Compound, Space group, System, Method, Remark, Vacuum work function [eV]
monoclinic VPdTe4, "Cm, #8", "2D slab, 1 layer", MS0, doubtful, 4.70
cubic titanium trialuminide(111) surface, -, 11.4 Å film, PBEsol, -, 4.48
Fe4GaAl5, P4/mmm, "(110) surface, 4.1 Å film", HSE12, doubtful, 4.37
tetragonal Co2PdAl3(110) surface, "P4/mmm, #123", 5.9 Å film, r²SCAN, -, 4.88
tetragonal TaRh2Ga(110) surface, "P4/mmm, #123", 8.1 Å film, HSE06, -, 4.57
Cu2Al5, -, "(101) film, about 8 Å thick, with Co for the outermost Cu", r²SCAN, doubtful, 4.16
rhombohedral Zr3NbC2N2(11-20) surface, "R-3m, #166", 4.8 Å film, PBEsol, -, 3.35
CaPtSn, P-62m, "(10-10) surface, 12.7 Å film", AM05, -, 2.40